Computed values

According to r2SCAN meta-GGA, the (1 1 0) facet of FLaMoO₄ in C2/m, #12 (outermost layer F, subsurface O) has a surface energy of 0.52 J/m².
At the r2SCAN meta-GGA level, the (001) surface of Zr8C3N2 in C2/m (ending in half a plane of C over 4 Zr) shows a surface energy of 2.32 J/m².